{"formula": "gas-phase oxidative addition WCp2 + CH3OH → WH(CH3O)Cp2", "xc": "ωB97X-D3(BJ)", "net charge on the W atom in reactant 1 by Hirshfeld partitioning [e]": 0.20, "r(O-H) for the reacting bond of reactant 2 [Å]": 0.96, "Mayer bond order of the second reactant's reacting oxygen–hydrogen bond": 0.98, "charge on the oxygen centre in the second reactant by Hirshfeld partitioning [e]": -0.26}
{"formula": "reaction of adsorbed Al(CH3)3I with adsorbed TiI3 to give adsorbed Al(CH3)2I and adsorbed Ti(CH3)I3 on Al-terminated γ-TiAl(110)", "xc": "harmonic transition-state theory on r2SCAN+rVV10//rev-vdW-DF2", "remark": "the same calculation in rev-vdW-DF2 missed its lab check on barriers; the saddle is only one stage's, and another may be higher; a lower minimum lies just before the saddle; DFT didn't follow the whole path; the slab's lower magnetic state isn't used; a reactant or product has no intact minimum", "log10 of the site-normalized forward rate constant in s⁻¹ at unit coverages, 200 °C": 10.5, "log10 of the site-normalized forward rate constant in s⁻¹ at unit coverages, 300 °C": 10.8, "log10 of the site-normalized forward rate constant in s⁻¹ at unit coverages, 400 °C": 10.9}
{"formula": "wurtzite GaN", "sg": "P63mc, No. 186", "case": "V_Ga defect, charge -2, spin 1/2, about Cs symmetry, nucleus: Ga with 4 N at 1.92 to 1.96 Å, 1.92 Å from the atom with the most spin, mean of 2 alike", "xc": "DD-PBE0 on HSE06 geometries", "remark": "the isotropic part lacks core polarization", "A_iso(⁶⁹Ga) [MHz]": -97.3, "anisotropic part (A∥ − a_iso)/2 of the ⁶⁹Ga hyperfine interaction [MHz]": 0.99}
{"formula": "a free-standing (010) film of 4 cation layers cut from polar orthorhombic (Pca21) Hf0.5Zr0.5O2", "case": "polar axis c, Hf and Zr in alternate planes, bare", "xc": "r2SCAN+rVV10", "remark": "not checked against measurements; the k-mesh can miss a band edge", "ionization energy averaged over both surfaces [eV]": 7.41, "electron affinity averaged over both surfaces [eV]": 3.23, "computed band-gap energy (counting any surface states) [eV]": 4.18}
{"formula": "initially clean GaAs(110) with 6.7 adsorbed HF molecules per nm²", "case": "lateral cell area of 1.35 nm²", "xc": "r2SCAN+rVV10", "remark": "from a provisional projection", "mean F-Ga ICOHP for added fluorine bonded to 1 Ga [eV]": -6.36, "mean ICOBI per F–Ga bond, added F with 1 Ga neighbours": 0.62}
{"formula": "the gas-phase reaction InF3(NHMe2) → InF3 + HNMe2", "xc": "PBE0-D3(BJ)", "In-N bond length to the leaving ligand in the reactant [Å]": 2.251, "total WMBO to the leaving ligand": 0.40, "relaxed bond force constant k_relaxed for the bond that dissociates [N/m]": 121, "total Bader charge of the departing ligand in the reactant complex [e]": 0.18, "electronic dissociation energy to unrelaxed fragments [kJ/mol]": 182}
{"formula": "diamond cubic Si", "case": "(V_Si–V_Si) defect complex, charge -1, spin 1/2, about Cs symmetry, nucleus: Si with 3 Si at 2.34 to 2.35 Å, with the most spin", "xc": "PBEsol on HSE06 geometries", "remark": "the ground state is unsure; may not be the lowest state of this charge; another electronic state than HSE06's; may be spin-contaminated; not the lowest state that a search found", "net spin within the atom's Voronoi cell [electrons]": 0.016}
{"formula": "SiO2 (amorphous, dried, strained and exposed Si, free OH: 1.4/nm²)", "case": "F atom (in BF2; bonded to B; one of 2 alike) of reacted BF3 (split into BF2 (on O) and F (on Si)), at a coverage of 0.69/nm²", "xc": "PBEsol ΔSCF on r2SCAN+rVV10 geometries", "remark": "its lab check passed, but had no case like this; one small patch, and a learned potential made the glass; the surface is metastable, as it has a lower form; other products may be lower", "F 1s core-electron binding energy (CEBE) from the adsorbate-free substrate's vacuum level on a scale anchored to one measured line [eV]": 693.33}
{"formula": "a-InGaZnO4", "case": "O atom (bonded to 1 Ga and 3 Zn; 3.56 Å from the defect) at an O vacancy (charge +2; the missing O was bonded to 1 In, 1 Ga and 1 Zn; nearest metals In at 2.2 Å, Ga at 2.4 Å, Zn at 2.7 Å, Zn at 2.8 Å and In at 3.2 Å)", "xc": "LAK on r2SCAN geometries", "remark": "such values missed their lab check; a learned potential made the glass", "¹⁷O quadrupole coupling constant (C_Q) [MHz]": 3.00}
{"formula": "atomic O adsorbed on β-Si3N4(0001) with 6.0 F and 6.0 NH per nm²", "case": "surface coverage 0.67 /nm²", "xc": "RPBE-D3//r2SCAN+rVV10", "remark": "not checked against measurements; a bond of the surface opens", "ΔE_ads (negative means binding) [eV]": -2.34, "adsorption energy using one-half the total energy of free O2 as the zero [eV]": 0.55}
{"formula": "gaseous AsCl2(SMe)", "case": "name: dichloro(methanethiolato)arsine", "xc": "ωB97M-V//ωB97X-D3(BJ)", "remark": "not checked against measurements", "VIE [eV]": 9.56, "adiabatic ionisation potential (AIP) [eV]": 9.15, "E(neutral) − E(anion) with both at the neutral equilibrium geometry [eV]": 0.10, "adiabatic EA [eV]": 1.61, "VDE of the anion [eV]": 3.20}
{"formula": "bare (111)B face of GaAs reconstructed with 2×2 periodicity", "case": "neutral Sb atom on As's site, 1.66 nm² slab cell", "xc": "HSE06-D3(BJ)//r2SCAN+rVV10", "remark": "r2SCAN+rVV10 missed its lab check", "segregation energy from the fifth atomic layer to an adatom's place (negative if favourable) [eV]": -0.55, "segregation energy from the fifth atomic layer to the top atomic layer (a site that bears an adatom) (negative if favourable) [eV]": -0.14, "segregation energy from the fifth atomic layer to the top atomic layer (a threefold site) (negative if favourable) [eV]": -0.24, "energy of segregation to atomic layer 3 from atomic layer 5 (negative values favor segregation) [eV]": -0.03}
{"formula": "first-formed intermediate in the aqueous reaction of HF2⁻ with the Y2O3 model cluster Y(OH)2(H2O)-OY(OH)2(H2O) that breaks the yttrium–oxygen bond", "case": "3 further explicit waters, etchant at 1 mol/L, a path on which the metal first binds the new group; at this point: with the bond whole and a new group other than water on the metal", "xc": "B3LYP-D4/C-PCM", "r(Y–O_leaving) [Å]": 2.298, "internuclear separation R(Y–F) of the new bond [Å]": 2.132, "angle between the newly formed bond and the leaving-group bond [degrees]": 168}
{"formula": "gaseous CF2Cl2", "case": "name: dichlorodifluoromethane", "xc": "r2SCAN-D4//ωB97X-D3(BJ)", "remark": "this method's mean absolute error is over its lab check's limit", "VIE [eV]": 11.67}
{"formula": "interstitial F at the coincidence interface of B20 CoSi(001) with Ta-terminated WC-type TaN(0001)", "case": "one solute atom per 1.54 nm², matched at 8:21 surface cells, rotated by 0°, TaN strained by -0.5% and -1.5%", "xc": "RPBE", "remark": "not checked against measurements; an idealized interface, with no sites tried inside the TaN; the interface was relaxed in a higher electronic state", "ΔE_seg for the preferred segregation site, vs an interstitial site in bulk CoSi (<0 = bound) [eV]": -4.02}
{"formula": "a regular Ga-O bond near the interface of amorphous Al2O3 on amorphous In3GaZn2O8", "case": "0.4 Å into the amorphous Al2O3 from interface 1, total charge 0, reaction: Ga-O + NH3 → Ga-NH2 + H-O", "xc": "r2SCAN+rVV10", "remark": "one path at one site in one model; a doubtful saddle; no saddle lies above both ends; not checked against measurements", "forward energy barrier [eV]": 1.48}
{"formula": "pristine (100) face of TiN", "case": "ordered monolayer of the carboxylic acid C11H5F17O2 (R-COOH → RCOO* + ½ H2, R = 1H,1H,2H,2H-perfluorodecyl), coverage 3.2 molecules nm⁻², 2 per surface cell", "xc": "rev-vdW-DF2", "remark": "not checked against measurements", "ΔE_rxn per molecule (vs uncoated surface + gas, negative if favourable) [eV]": -2.86, "SAM formation energy per area vs the unfunctionalized surface and gas-phase precursor (favorable when negative) [eV/nm²]": -9.2, "substrate workfunction (WF) before SAM deposition [eV]": 3.18}
{"formula": "MoBr3 adsorbed on Mo(110) precovered with 8.0 N per nm²", "case": "1.12 nm² cell", "xc": "rev-vdW-DF2", "remark": "an adsorbed state may be short-lived", "net Bader charge of the adsorbate [e]": 0.32, "work function change upon adsorption, ΔΦ [eV]": 0.02, "maximum harmonic vibrational wavenumber of the adsorbate [1/cm]": 302}
{"formula": "fluorinated rutile TiO2(110), with 5.2 terminal F and 5.2 bridging F per nm²", "xc": "PBEsol ΔSCF on r2SCAN+rVV10 geometries", "remark": "its lab check passed, but had no case like this; one of several forms of this termination; the surface is metastable, as it has a lower form", "binding energy E_b of the 1s level of interior oxygen approximately 5 Å deep (with respect to the vacuum level, aligned to one measured peak) [eV]": 537.04}
{"formula": "gas-phase dissociation HNEtMe → CH3NHCHCH3 + H", "case": "parent molecule: ethylmethylamine", "xc": "ωB97M-V//ωB97X-D3(BJ)", "remark": "not checked against measurements", "bond dissociation energy D_0 [eV]": 3.81}
{"formula": "interstitial hydrogen in amorphous gallium zinc oxide (Ga:Zn = 5:1)", "case": "sample-averaged", "xc": "DFT-r2SCAN", "remark": "a learned potential made the glass; not checked against measurements; the RPA puts such levels lower in energy", "(+1/-1) CTL below the CBM (minimum-energy site for each charge, hydridic H only at -1) [eV]": -0.49, "E_c − E(+1/-1), lowest-energy site for each charge state [eV]": -0.40}
{"formula": "gaseous ReO2Br", "case": "name: bromodioxorhenium", "xc": "ωB97M-V//ωB97X-D3(BJ)", "remark": "not checked against measurements; spin-contaminated", "VDE of the anion [eV]": 2.80}
{"formula": "rutile-type TiO2–SnO2 superlattice with (001) interfaces", "case": "alternating 2 and 1 cation planes, zero stress", "xc": "DFT-PBEsol", "remark": "not checked against measurements; the rutile cell can't hold a distortion that may lower it", "ΔE relative to 0.667 TiO2 (rutile) + 0.333 SnO2 (rutile) [meV per formula unit]": 93.3}
{"formula": "magnesium- and antimony-doped TiO2 anatase (1 Mg and 2 Sb in place of titanium in 8 formula units)", "case": "lowest-energy arrangement identified, zero stress, space group P2, ideal anatase setting with a ≤ b, monodomain, clamped (constant-strain) response at 0 K", "xc": "r2SCAN+rVV10 with PBEsol's Born charges and ε∞", "remark": "this method missed its lab check", "smallest principal value of the zero-frequency dielectric tensor": 16.3, "middle principal value of the diagonalised static permittivity tensor": 26.0, "ε_static (largest eigenvalue)": 33.4}
{"formula": "amorphous mixed oxide of indium, gallium and zinc in the atomic proportions 3:1:2", "case": "O atom (bonded to 3 In and 1 Zn at 2.09 to 2.16 Å), melt-quench model no. 7, without defects", "xc": "HSE06 on r2SCAN geometries", "remark": "such values missed their lab check; a learned potential made the glass", "¹⁷O quadrupole coupling constant (C_Q) [MHz]": 3.24}
{"formula": "gaseous AlF3(thf)", "case": "thf: tetrahydrofuran", "xc": "PBE0-D3(BJ)", "Al-F bond length (central atom to ligand) [Å]": 1.654, "Al-O bond length (central atom to ligand) [Å]": 1.881, "q(Al) of the central atom, IAO [e]": 1.64, "Bader partial charge on the Al centre [e]": 2.58}
{"formula": "2H-WSe2", "case": "C_W defect, chemical potentials referenced to the elemental phases", "xc": "rev-vdW-DF2 with HSE06 band edges", "remark": "not checked against measurements", "defect formation energy with E_F halfway between the VBM and CBM [eV]": 6.75, "favored charge state for the Fermi level at the gap center [e]": -1}
{"formula": "cubic Y2O3", "sg": "Ia-3", "case": "interstitial H, charge 0, spin 1/2, about C3 symmetry, nucleus: Y with 6 O at 2.25 to 2.33 Å, 4.43 Å from the atom with the most spin, mean of 3 alike", "xc": "DFT-HSE06", "remark": "this charge is never the stable one", "net spin within the atom's Voronoi cell [electrons]": 0.001, "p contribution to the site's PAW-sphere spin magnetisation [electrons]": 0.001, "d contribution to the site's PAW-sphere spin magnetisation [electrons]": 0.001}
{"formula": "*CHCC(C)CHCHC → *CCHCHC(C)CC + *H over Ir(211)", "xc": "r2SCAN+rVV10//rev-vdW-DF2", "remark": "the same calculation in rev-vdW-DF2 missed its lab check", "activation energy (E_a) relative to the adsorbed reactant state [eV]": 0.86}
{"formula": "Ag", "sg": "Fm-3m", "case": "Ru on Ag's site", "xc": "PBEsol + defect scattering theory", "remark": "it's magnetic in only some functionals", "dilute-limit defect resistivity per at.% [μΩ cm per at.%]": 8.57}
{"formula": "WC", "sg": "P-6m2, No. 187", "case": "V_W migration, self-diffusion, chemical potential range limited by elemental solids or spontaneous vacancy formation, neighboring compounds on the phase diagram disregarded", "xc": "optB86b-vdW on r2SCAN geometries", "remark": "the same calculation in r2SCAN missed its lab check; diffusion in real samples may be far faster", "E_a for diffusion, equilibrium c_v, W-rich [eV]": 10.50, "E_a for diffusion, equilibrium c_v, C-rich [eV]": 10.01}
{"formula": "gaseous BH3(py)⁺", "case": "doublet, cation of: trihydrido(pyridine)boron", "xc": "ωB97X-D3(BJ)", "minimum B–H distance between central atom and ligand [Å]": 1.182, "longest centre–ligand distance r_max(B–H) [Å]": 1.276, "B–N interatomic distance [Å]": 1.506, "smallest H–B–H bond angle [degrees]": 57, "largest H–B–H bond angle [degrees]": 118, "smallest H–B–N bond angle [degrees]": 113}